rVV10 predicts that neutral Br_i in monoclinic ZrBr2I2 (C2/c) (30-atom supercell) has a maximum host-atom displacement of 0.846 Å.
r²SCAN+D3(BJ) predicts that neutral Ta_i in trigonal HfTaS2Te2 (P3m1) (24-atom supercell) has a maximum host-atom displacement of 0.414 Å.
DFT (r2SCAN) gives neutral Li_i in trigonal MgCd2Te3 (P3m1) (36-atom supercell) a maximum host-atom displacement of 0.128 Å.
DFT (r2SCAN) gives neutral Zn_i in monoclinic Cd3Zn2SSe4 (Cm) (30-atom supercell) a maximum host-atom displacement of 0.308 Å.
DFT (r2SCAN) predicts that neutral V_Si (site 4 of 5) in trigonal Ge4Si5C3 (P3m1) (48-atom supercell) has a maximum host-atom displacement of 1.833 Å.
DFT (r2SCAN) predicts that neutral Cu_i in orthorhombic MgHg3Se2Te2 (Pmm2) (32-atom supercell) has a maximum host-atom displacement of 0.223 Å.
DFT (r2SCAN) gives neutral Zn_i in cubic Hg3ZnS4 (P-43m) (32-atom supercell) a maximum host-atom displacement of 2.944 Å.
DFT (r2SCAN) gives a neutral He interstitial in Rh (Fm-3m) (27-atom cell) a maximum host-atom displacement of 0.136 Å.